LaCu₂(10-10) deposited on La₂TiO₅(001) / r2SCAN+rVV10 with HSE06 band edges (remark: this method failed a lab check: a barrier's change between two metals on one substrate) / n-type Schottky barrier height 0.646 eV / p-type Schottky barrier height 4.45 eV